Calculated properties

When a Ga atom (bonded to 4 O; 2.09 Å from the defect) at an O vacancy with one H 2.8 Å away (charge -1; as H on metal; the missing O was bonded to 2 Ga and 1 Zn; the metals nearest to the vacant site are Ga at 1.5 Å, Zn at 1.9 Å, Ga at 2.1 Å, Zn at 3.3 Å and Ga at 3.4 Å) in amorphous GaZnO_x (Ga/Zn = 1/1) is calculated with r²SCAN (remark: not checked against measurements; a learned potential made the glass; metals trap two of the electrons; without the cell's charged background, about 0.2 eV higher per unit of positive charge; with the core hole its sign may differ), the initial-state Ga 1s core-level binding energy shift relative to the Ga average in the defect-free film is -0.47 eV and the Ga 1s binding energy shift in the initial-state approximation, relative to the same atom without the defect is -0.27 eV.
We ran HSE06-D3(BJ)//r²SCAN+rVV10 on the reaction GeCl4(g) → GeCl3* + Cl* (dissociative adsorption; GeCl3 goes to the Ge atom and Cl to the Sn atom) at the two atoms of one dimer (bare Ge and bare Sn) on otherwise H-terminated Ge(001)-(2×1) (2.56 nm² cell) (remark: r2SCAN+rVV10 missed its lab check on barriers; the saddle covers only part of the step) and found that its activation energy with respect to the adsorbed reactant is 0.59 eV and its energy of the transition state above the separated reactants is -0.06 eV.
We ran r²SCAN on In_Hf near the a-HfO<sub>2</sub>/a-InGaZn<sub>4</sub>O<sub>7</sub> interface (2.0 Å into the amorphous HfO2 from interface 2, at a site bonded to 8 O, Fermi level at the VBM of amorphous InGaZn4O7, against tetragonal In and hcp Hf) (remark: one site in one model; not checked against measurements) and found that its defect formation energy in charge state +1 is 7.51 eV.
We ran HSE on antimony at the lanthanum position in hexagonal lanthana (net spin 0 μB at charge +2 and 1 μB at charge +1, in a metastable form at charge +2) (remark: one charge is never the lowest (negative U)) and found that its transition level ε(+/2+) measured from the VBM is 1.86 eV and its transition level ε(+/2+) measured down from the CBM is 3.38 eV.
We ran HSE06-D3(BJ)//r²SCAN+rVV10 on the etch step (*Si)Si(OH)3 + H2O2(g) → *Si(OH) + Si(OH)4(g) (H2O2 breaking the last Si-Si back bond; once the site has reacted with 2 H2O) on H-terminated Si(110) (one H per surface Si atom) (1.25 nm² cell) (remark: its k-points omit Γ, so the gap may be too wide) and found that its calculated band gap of the thin slab before the reaction step, including surface states is 2.50 eV, its highest occupied level of the slab relative to the vacuum level before reaction is -5.47 eV, its lowest unoccupied orbital energy of the initial slab on the absolute vacuum scale is -2.96 eV and its calculated electronic band gap of the thin slab in the transition structure, with surface states included is 2.25 eV.
When WSSe bilayer on the AbA BcB-to-AbA CaC sliding path, upper layer S-W-Se and lower layer Se-W-S (bottom to top) (under a vertical pressure of 2 GPa, sites lettered from the bottom, anions in capitals) is calculated with HSE06-D3(BJ) on r²SCAN+rVV10 geometries (remark: not checked against measurements), the change in electrostatic potential difference across the slab (vacuum above minus vacuum below) is 176.0 mV and the switchable 2D sheet polarization (half the size of the change in dipole per area normal to the plane) is 0.779 pC/m.
When an extra Pt atom in amorphous TaC (relaxed from the largest voids, mean over sites) is calculated with RPBE on r²SCAN geometries (remark: not checked against measurements; a learned potential made the glass; the glass settled further at some sites), the heat of solution relative to bulk Pt is -0.50 eV.
When the reaction of Mo(NH<sub>2</sub>)F<sub>5</sub> with NH<sub>3</sub> to form Mo(NH<sub>2</sub>)<sub>2</sub>F<sub>4</sub> and HF in the gas phase is calculated with ωB97X-D3(BJ), the Δ<sub>r</sub>S(298 K, 1 bar) is -13.1 J/(mol K) and the zero-point energy difference (products minus reactants) is -1.4 kJ/mol.
When the etch step (*N)Si(OH)3 + H2O(g) + H2O(g) → *NH + H2O(g) + Si(OH)4(g) (H2O breaking the last Si-N back bond, with a second H2O as the proton's relay; once the site has reacted with 2 H2O; the site also has a dative bond to *NH2) on (10-10)-oriented β-Si<sub>3</sub>N<sub>4</sub> covered by NH<sub>2</sub> and NH species at respective areal densities of 4.5 and 4.5 per nm² (1.32 nm² cell) is calculated with rev-vdW-DF2//r²SCAN+rVV10 (remark: not checked against measurements), the simultaneous adsorption energy of both reactant molecules (below zero when bound) is -1.30 eV, the energy of reaction for infinitely separated reactants and products is -0.19 eV, the energy change on forming the adsorbed products from the separated reactants is -1.73 eV and the E(both gaseous products desorbed) − E(both adsorbed) is 1.54 eV.
We ran r²SCAN on HSE06 geometries on Zr on Hf's site next to a vacancy of O in monoclinic HfO2 in P21/c (charge -1, spin 1/2, on the O site with 4 Hf at a mean 2.20 Å, about C1 symmetry, nucleus: O with 4 Hf at 2.12 to 2.26 Å, 3.89 Å from the atom with the most spin) and found that its nuclear quadrupole coupling constant of ¹⁷O is -1.35 MHz and its net spin within the atom's Voronoi cell is 0.042 electrons.
We ran PBE0-D3(BJ)//ωB97X-D3(BJ) on the prereactive complex in the gas-phase abstraction reaction of H atoms with Al(C<sub>2</sub>H<sub>5</sub>)<sub>3</sub> forming Al(CH<sub>3</sub>CH)(C<sub>2</sub>H<sub>5</sub>)<sub>2</sub> and H<sub>2</sub> (doublet) (remark: not checked against measurements) and found that its 298 K enthalpy referenced to the isolated reactants is -74.0 kJ/mol.
When the etch step PF3(g) → F (on 1 Si) + PF2 (on 1 Ge) (PF3 breaking its P-F bond) on bare Si0.5Ge0.5(100), with buckled dimers (p(2×2)) (1.22 nm² cell) is calculated with r²SCAN+rVV10 (remark: one random arrangement of the alloy), the dipole change Δμ per cell along the outward surface normal (TS minus starting surface) is -0.03 e Å, the Hirshfeld partial charge on the reacting germanium in the transition state is -0.07 e, the Hirshfeld partial charge on the reacting phosphorus in the transition state is 0.41 e, the Hirshfeld partial charge on the reacting fluorine in the transition state is -0.11 e and the dipole change Δμ per cell along the outward surface normal (adsorbed-product state minus starting surface) is -0.16 e Å.